Simulation summary

CH₃ on Ru(0001) precovered with 0.25 ML O in hcp sites, (2×2) cell, coverage 0.99 per nm², intact / vdW-DF2 / shortest bond length between an C atom of the adsorbate and an Ru atom of the surface 2.27 angstrom